Calculated properties

Within rVV10, a 2D sheet of monoclinic SnSSe (C2/m, No. 12) (1-layer) is found to have a theoretical direct band gap of 0.831 eV.
Within LDA, an I-on-Se substitution in trigonal CdZn₅SeTe₅ (P3m1, No. 156) (site fraction 1/4) (remark: doubtful) is found to have a net μ_spin per cell of 0.000 Bohr magnetons and a max. atomic spin moment ms of 0.000 Bohr magnetons.
The (100) face of tetragonal Sc₄GeS₃ (I4/mmm, No. 139) (10.5 Å slab) was studied in r²SCAN, where its electronic density of states near the Fermi level (within about 0.2 eV) equals 0.318 states/eV per atom.
Within BLYP, monoclinic V₂Sn₃Te₁₀ (C2/m, No. 12) is found to have an electronic density of states near the Fermi level (within about 0.4 eV) of 0.667 states/eV per atom, a DOS spin polarization near EF of 19.91 % and a max. atomic spin moment ms of 1.187 Bohr magnetons.
Within HSE06, a Co-on-Fe substitution in rhombohedral Bi₂FeAlO₆ (R3̄, No. 148) (site fraction 1/4) (remark: not the ground state; doubtful: it includes the strain energy of another functional's geometry) is found to have a substitution energy of 1.25 eV.
Within PBEsol, TaWGe2Si2 (P4/mmm) is found to have a lowest Γ-point phonon frequency excluding acoustic modes (imaginary reported as negative) of 128.1 cm^-1.
Al3GaP4S12Se4 (P1) was studied in PBEsol, where its heat of formation equals -0.49 eV atom⁻¹.
A neutral Hf vacancy in Hf2MnIr (Fm-3m) (32-atom cell) was studied in HSE06, where its electronic density of states near the Fermi level (within about 0.4 eV) equals 0.311 states/eV per atom.
Within r²SCAN, tetragonal VFe₄Pt₅ (P4/mmm, No. 123) is found to have a heat of formation of -0.40 eV atom⁻¹.
Within HSE06, a neutral Hf self-interstitial in tetragonal Li₂CaHfF₈ (I4̄, No. 82) (calculated in a cell of 24 atoms) is found to have a maximum host-atom displacement of 1.265 Å.
A P-on-C substitution (site 2 of 2) in monoclinic Hf₅Ga₂C₃ (C2/m, No. 12) (site fraction 1/9) was studied in r2SCAN+SOC, where its electronic density of states near the Fermi level (within about 0.4 eV) equals 0.259 states/eV per atom.
Within rVV10, AlGa2Se3 (P-1) (remark: doubtful: it relaxed to a cell whose proportions differ from the given one's by over 8%) is found to have a heat of formation of -0.62 eV atom⁻¹.
An Ag-on-Pd substitution in orthorhombic LaPd (Pnma, No. 62) (site fraction 1/16) was studied in PBEsol, where its electronic density of states near the Fermi level (within about 0.4 eV) equals 0.765 states/eV per atom.
Within HSE06, the (10-10) surface of GdLa2O3 (P-3m1) (12.2 Å film) is found to have a net spin moment of 1.21 μB/atom.
An In-on-Ti substitution in L12 titanium trialuminide (site fraction 1/8) was studied in HSE06 (remark: doubtful: it includes the strain energy of another functional's geometry), where its substitution energy equals 3.18 eV.
A neutral interstitial H atom in tetragonal Si₉C (I4̄, No. 82) (Si-rich limit, 30-atom supercell) was studied in PBEsol, where its ΔEf equals 1.34 eV.
Within rev-vdW-DF2, trigonal HfZrTiSe₆ (P312, No. 149) is found to have an electronic density of states near the Fermi level (within about 0.4 eV) of 0.268 states/eV per atom and a ΔE_mix vs. P3̄1m Hf₂TiSe₆ and P3̄1m Zr₂TiSe₆ of 0.222 meV per atom.
Within HSE06, a (11-20) film of TiV2C2 (about 7 Å thick (on the ordered crystal's own axes), with Zr for the outermost Ti) is found to have an electronic density of states near the Fermi level (within about 0.2 eV) of 0.223 states/eV per atom, a DOS spin polarization near EF of 19.03 % and a max. atomic spin moment ms of 0.936 Bohr magnetons.
Within TM, the (100) face of monoclinic Ag₂In₃ (C2/m, No. 12) (9.0 Å slab) (remark: doubtful: it includes the strain energy of another functional's geometry) is found to have a surface energy per unit area of 0.66 J m-2.
A neutral Ca self-interstitial in monoclinic K₂CaSn₂S₄ (C2/m, No. 12) (calculated in a cell of 27 atoms) was studied in HSE06, where its theoretical largest spacing between adjacent energy levels near the Fermi level equals 1.626 eV and its theoretical energy gap between occupied and unoccupied states equals 1.626 eV.
Within HSE06, the neutral Te vacancy in rhombohedral Na₂SiTeO₆ (R3, No. 146) (calculated in a cell of 40 atoms) is found to have an average nearest-neighbor outward relaxation at the defect site of 0.222 Å and a maximum host-atom displacement of 0.272 Å.
Within GFN1-xTB (tight binding), TiMo3S6Se2 (Pmm2) (remark: doubtful: it relaxed to a cell whose proportions differ from the given one's by over 8%) is found to have an electronic density of states near the Fermi level (within about 0.4 eV) of 0.501 states/eV per atom.
Nb4Rh4As3P (Pm) was studied in optB86b-vdW, where its electronic density of states near the Fermi level (within about 0.4 eV) equals 0.648 states/eV per atom.
trigonal Ca₃RuFe₂O₉ (P3̄m1, No. 164) was studied in HSE06 (remark: doubtful: it includes the strain energy of another functional's geometry), where its heat of formation equals -1.97 eV atom⁻¹.
An Ir-on-Sc substitution in zircon-type scandium vanadate (I4₁/amd, No. 141) (site fraction 1/6) was studied in r²SCAN, where its substitution energy equals 10.12 eV.
A neutral Ti interstitial in Ti2S3 (P-31c) (40-atom cell) was studied in r2SCAN+D3(BJ), where its electronic density of states near the Fermi level (within about 0.4 eV) equals 0.658 states/eV per atom.
monoclinic Al₃Ga₃N₂P₃As (Cm, No. 8) was studied in r²SCAN, where its electron effective mass m* equals 0.16 mₑ.
Within SevenNet-l3i5 (machine-learned potential), a neutral F interstitial in Mg6CdZnO8 (C2/m) (32-atom cell, from the pure elements) is found to have a ΔEf of 0.28 eV.
The (010) face of monoclinic Sc₆GeS₅ (C2/m, No. 12) (16.5 Å slab) was studied in r2SCAN+SOC, where its electronic density of states near the Fermi level (within about 0.2 eV) equals 0.496 states/eV per atom.
Within r2SCAN+SOC, a neutral interstitial C atom in orthorhombic VW₃N₄ (Pmm2, No. 25) (32-atom host supercell, chemical potentials taken from the elemental phases) is found to have a ΔEf of 3.66 eV.
A sheet of NaTaOCl4 (C2/m) (1 layer) was studied in r2SCAN+rVV10, where its heat of formation equals -2.03 eV atom⁻¹.
A 2D sheet of monoclinic Hf₂TaTe₆ (C2/m, No. 12) (1-layer) was studied in r2SCAN+D3(BJ), where its work function Φ equals 4.63 eV.